DFT results

amorphous SiO2 with 4.1 Si-CH3 per nm², O atom (in a molecule with no bond to the surface; bonded to H and S; donating an H bond to O) of intact adsorbed MeSO3H, coverage 0.69 per nm² by PBEsol ΔSCF on r2SCAN+rVV10 geometries (remark: not checked against measurements; one small patch, and a learned potential made the glass) => core-level O 1s binding-energy shift (relative to O bonded to H and S in gaseous MeSO3H) -2.07 eV